Simulation summary

GeBiSbSe₄, 2D sheet; DFT (PBE); calculated band gap 0.8 eV